Computed values

At the r2SCAN level, monoclinic SrPbZrTiO6 in Pm, monoclinic (remark: doubtful: it includes the strain energy of another functional's geometry) shows an E_form of -3.1 eV atom⁻¹. At the PET-MAD-S 1.6 (machine-learned potential) level, wurtzite SiGe in P63mc shows an E_form of 0.0 eV atom⁻¹.